With r²SCAN, we obtain for orthorhombic NaCuMn3Se4 [Cmme] a calculated density of 4.23 g/cm^3 and a crystal binding energy relative to isolated atoms of 3.59 eV atom⁻¹.
Calculations on monoclinic TlNb2O4N [P2_1/m] with r2SCAN+rVV10 yield a computed Eg of 2.24 eV.